Calculated properties

the aqueous cleavage of the Si-Si bond of SiH2(OH)-SiH2CH3 (a cluster model of carbon-doped silicon) by OH⁻ (microsolvated by 3 extra waters, 1 mol/L etchant, associative route, not the most favorable path found) was studied in ωB97M-V/C-PCM//B3LYP-D4 (remark: this method missed its lab check), where its Gibbs energy of activation at 25 °C taken as the largest increase from the reactants or any preceding minimum equals 48.7 kJ mol⁻¹.
the reaction 2 RuCp2(g) + 3 SiHCl3(g) + 13 H2(g) → Ru2Si3(s) + 10 C2H4(g) + 9 HCl(g) was studied in optB88-vdW//rev-vdW-DF2 (remark: this method missed its lab check, putting depositions too far uphill), where its reaction energy from total electronic energies equals 3.57 eV, its free energy of reaction, ΔG<sub>r</sub>, at 200 °C and a partial pressure of 1 bar for each gas equals 2.43 eV, its free energy of reaction, ΔG<sub>r</sub>, at 300 °C and a partial pressure of 1 bar for each gas equals 1.91 eV and its free energy of reaction, ΔG<sub>r</sub>, at 400 °C and a partial pressure of 1 bar for each gas equals 1.43 eV.
The etch step *In + *OH + HCl(g) → *In-Cl + H2O(g) (HCl turning OH into H2O, with its Cl going to In) on amorphous InGaZnO4 with 6.9 OH per nm² (1.16 nm² cell) was studied in r2SCAN+rVV10 (remark: not checked against measurements; no saddle was found; one patch of a glass that a learned potential made; the barrier from the intact adsorbed state is unknown; the surface is metastable, as it has a lower form), where its activation energy from the initial state equals 0.00 eV and its overall activation barrier including product desorption (maximum energy increase from any state to a subsequent one) equals 0.48 eV.
Cl atom adsorbed on the clean Cu(110) surface (adsorbate surface density 0.93 × 10¹⁸ m⁻²) was studied in rev-vdW-DF2 (remark: the same calculation in r2SCAN+rVV10 missed its lab check), where its adsorption energy E<sub>ads</sub> (negative = exothermic) equals -3.66 eV and its adsorption energy relative to ½ Cl<sub>2</sub> equals -2.24 eV.